PBEsol predicts that random substitution of zirconium by molybdenum in ZrN (No. 225) (concentration 24% on the zirconium sublattice, 12.0 per 100 sites overall) has a density of states at the Fermi level of 0.27 states/(eV atom).

rev-vdW-DF2 predicts that the Si₃H₈* → SiH₃SiHSiH₃* + H* step on Si-terminated NbSi₂(101̄2) at a CH₃O precoverage of 7.8 nm⁻² (in-plane cell area 1.53 nm²) (remark: the surface itself rearranges; the barrier may be too low, as DFT didn't follow the whole path) has a Si-H distance in the transition state (breaking bond) of 2.04 Å, a magnitude of the transition state's imaginary frequency (rigid slab) of 526 cm-1, a net Bader charge on the adsorbate in the transition state of -0.58 e and a zero-point correction to the forward barrier of -0.10 eV.

LAK on r2SCAN geometries gives an O atom (bonded to 3 In and 1 Zn; 3.82 Å from the defect) at an O vacancy (charge +2; the missing O was bonded to 3 In and 1 Zn; nearest metals In at 2.3 Å, In at 2.5 Å, In at 2.6 Å, In at 2.8 Å and Zn at 2.9 Å) in non-crystalline In-Zn oxide of metal composition In:Zn = 2:1 (remark: such values missed their lab check; a learned potential made the glass; includes a lasting rearrangement of the glass) a quadrupole coupling C_Q of ¹⁷O of 2.34 MHz.

PBEsol predicts that the band of the bend of OH bonded to Mo and two Zr (mixed with the bend of OH bonded to two Zr; the higher in wavenumber of 2 such; one mode per cell) at the reacting site after the step O-H* + MoO2Cl2 → O-MoO2Cl* + HCl on hydroxylated (001)-oriented monoclinic ZrO₂ surface with 7.5 × 10¹⁴ bridging OH/cm² (in-plane cell area of 1.1 nm²) (remark: not checked against measurements; the product may have lower forms) has an infrared intensity (per cell, field normal to the surface) of 39 km/mol.

binary-encounter-Bethe (BEB) theory on G0W0 levels//ωB97X-D3(BJ) predicts that gaseous Zn(CH2tBu)Cl (name: chloro(neopentyl)zinc) (remark: not checked against measurements) has an electron energy at the peak of the ionization cross section of 76 eV.

HISS + transition-state theory with a kT/h prefactor predicts that an O vacancy near the interface of amorphous SiO2 on monolayer MoS2 (3.2 Å into the amorphous SiO2 from interface 1, total charge 0, reaction: Si-Si + H2O → Si-OH + H-Si) (remark: one path at one site in one model; an end point may not be fully relaxed; may include a change elsewhere in the stack; not checked against measurements) has a log10 of the zero-point-corrected reverse rate per second (at 125 °C) of -20.7 and a log10 of the zero-point-corrected reverse rate per second (at 400 °C) of -6.8.

HSE06 predicts that Li on Al's site next to a vacancy of N in wurtzite AlN (P63mc) (charge 0, spin 1/2, about Cs symmetry, nucleus: N with 4 Al at 1.85 to 1.91 Å, 1.85 Å from the atom with the most spin, mean of 2 alike, the higher in isotropic coupling's size of 2 such) has a net p spin on the atom (in its PAW sphere) of 0.019 electrons.

ωB97M-V/SMD//B3LYP-D4 with 12 explicit outer waters plus a DLPNO-CCSD(T) correction found without them gives the equilibrium between [Y(NH₂OH)(H₂O)₇]³⁺ and [Y(NH₂O)(H₂O)₆]²⁺ + H₂O + H⁺ in water (ligand, in any protonation state: hydroxylamine) (remark: the same calculation in ωB97M-V/SMD missed its lab check; the method's mean absolute error on like measurements is 1.9 log units) a pKa at 25 °C of 7.1.

ωB97M-V/C-PCM//B3LYP-D4 gives H₃PO₄-mediated Ge–O cleavage of Ge(OH)F₂-OSiH₃ in water (cluster model for the oxide of SiGe) (1 M etchant, 3 more waters treated explicitly, associative channel) (remark: this method missed its lab check) a Gibbs energy barrier at 25 °C (largest rise from the reactants or any minimum reached first, even off the path) of 33.3 kJ/mol and a log10 of the Eyring rate per bond in s⁻¹ (25 °C, 1 mol/L of etchant) of 7.0.

HISS predicts that oxygen vacancy (V_O) in the vicinity of the Al₂SiO₅/GaN(0001) interface (2.4 Å into the amorphous Al2SiO5 from interface 1, the Ga face, (0001), of GaN against Al2SiO5, total charge +1, reaction: among the atoms of Si-H-Si, a step that breaks O-Al, O-Si, O-Al and Si-H and forms O-H, Al-O and Si-Si) (remark: one path at one site in one model; the products have a lower arrangement; not checked against measurements) has a reaction energy (final less initial state) of 1.09 eV.

rev-vdW-DF2//r2SCAN+rVV10 gives the ligand transfer Cl* + Zn(C2H5)2 → C2H5* + ZnCl(C2H5), which hands C2H5 to a top Ga atom (originally bonded to 3 N and 2 Cl) on GaN(0001) with three Cl for every four top Ga atoms (surface area of 1.05 nm² per cell) (remark: not checked against measurements; other bonds change too; the polar slab has an unscreened field) a reaction energy (from the separated reactants to the separated products) of -0.34 eV and a desorption energy of the gaseous product of 0.07 eV.

B3LYP-D4/C-PCM with no outer waters predicts that [Sn(C₁₀H₁₂N₂O₈)]²⁻ in aqueous solution (roughly trigonal prismatic, singlet, ligand bound by 2 amine N and 4 carboxyl O; ligand, in any protonation state: ethylenediaminetetraacetate) has a zero-point energy of 619.5 kJ/mol and a coordination number of Sn of 6.

binary-encounter-Bethe (BEB) theory on G0W0 levels//ωB97X-D3(BJ) predicts that gaseous SF3 (name: sulfur trifluoride) (remark: not checked against measurements) has an electron energy at the peak of the ionization cross section of 108 eV.

DD-RSH-CAM gives the K(Bi) defect in rhombohedral Bi₂Se₃ a distance from the K atom to its nearest neighbour, Se (charge 0) of 3.10 Å, a displacement of the K atom from the lattice site (charge 0) of 0.36 Å, a distance from the K atom to its nearest neighbour, Se (charge -2) of 3.11 Å and a displacement of the K atom from the lattice site (charge -2) of 0.07 Å.

ωB97M-V//ωB97X-D3(BJ) predicts that gaseous Co(CO)(NO)(N2) (name: carbonyl(dinitrogen)(nitrosyl)cobalt) (remark: not checked against measurements; unsure, as CCSD(T) disagrees; spin-contaminated) has an adiabatic ionization energy of 7.03 eV.

r2SCAN ΔSCF on HSE06 geometries predicts that a Hf atom (bonded to 6 O at 1.97 to 2.70 Å and 1 N at 2.05 Å; bonded to the added N; 1.3 Å into the orthorhombic Hf0.5Zr0.5O2 from the interface) at an O vacancy with added N (charge -1; 0.3 Å into the orthorhombic Hf0.5Zr0.5O2 from the interface) in a stack of orthorhombic Hf0.5Zr0.5O2(100) on amorphous SiO2 (remark: atoms' shifts narrowly missed their lab check; one small model of the interface; the alloy is an ordered stand-in; the frozen core made Hf's shifts 21% too large in test molecules) has a core-level Hf 4f binding-energy shift (relative to the same atom without the defect) of -0.76 eV.

rev-vdW-DF2 on r2SCAN+rVV10 geometries predicts that Ca single atom + 2 V_Se2 (adjacent columns) in free-standing 1H-WSe₂ monolayer (remark: not checked against measurements; an electronic state is unsure; the highest hop lies on one face, not in the crossing; assumes that the spin changes freely; leaving the opening costs more) has a barrier to pass through the sheet from where it lands of 2.12 eV.

HSE06 predicts that interstitial Ga near the interface of amorphous SiO₂ on amorphous InGaZnO₄ (model 2) (0.5 Å into the amorphous InGaZnO4 from interface 2, bonded to 5 O at charge +3, bonded to 1 In + 3 O at charge +1, Fermi level at the VBM of amorphous InGaZnO4, against α-Ga) (remark: one site in one model; includes a wider rearrangement of the stack; the defect moves or rebonds away from this site; its depth differs with its charge; a hybrid's energy for a metal is a doubtful reference; not checked against measurements) has a formation energy (charge +3) of -8.25 eV.

PBEsol predicts that the Bi_2 cluster on Mo(110) with a 1/2 ML (2×1) O overlayer in threefold hollows (best structure from the search, no reaction with the substrate) (remark: the same calculation in r2SCAN+rVV10 missed its lab check) has a binding energy per atom against isolated adatoms (positive if bound) of -0.02 eV, an energy to detach one atom as an isolated adatom of -0.03 eV and a binding energy per atom against free atoms (positive if bound) of 3.25 eV.

rev-vdW-DF2 predicts that gaseous Cu(C10H12NO)2 (C10H12NO has SMILES CC(C)N=c1cccccc1[O-]) (from the crystal with space group P41212, Z = 4 per primitive cell) has a dipole moment of 0.58 D, a lowest harmonic wavenumber of 22 cm-1, a mean Cu-O bond length of 1.957 Å and a mean Cu-N bond length of 1.938 Å.

HSE06 predicts that a near-interface Si vacancy in Al₂O₃/Si(001) (1.8 Å into the Si from interface 2, the lower (001) face of Si against Al2O3, at a site bonded to 4 Si) (remark: one site in one model) has a net spin moment (charge state +2) of 0.00 μB and a shortest distance across the vacancy, Si-Si (charge state +2) of 2.40 Å.

r2SCAN+rVV10 predicts that H₂ adsorbed on bare rutile-phase TiO₂(110) (molecular adsorption, coverage 0.87 nm⁻²) has a shortest bond from adsorbate H to surface Ti of 2.44 Å and a largest change in H-H bond length on adsorption of 0.010 Å.

non-spin-polarized r2SCAN+rVV10//rev-vdW-DF2 in VASP gives the reaction Ti(N(CH3)2)2(NH2)Cl* → Ti(N(CH3)2)2(NH2)* + Cl* on TiN(100) (remark: the same calculation in rev-vdW-DF2 missed its lab check; these minima needn't be the lowest) a forward barrier from the local minimum just before the transition state of 0.606 eV and a reverse barrier from the local minimum just after the transition state of 0.210 eV.

LC-ωPBE-D3(BJ)/SMD//B3LYP-D4 gives the aqueous cleavage of the B-O bond of B(OH)2-OSi(OH)3 (a cluster model of borosilicate glass) by HF (no further explicit waters, etchant at 1 mol/L, associative path) (remark: this method missed its lab check; the change with temperature is unreliable) a log10 of the Eyring rate per bond in s⁻¹ (80 °C, 1 mol/L of etchant) of -2.7.